First-principles data

Bi2Se2S in R-3m / r²SCAN / calculated energy gap: 0.82 eV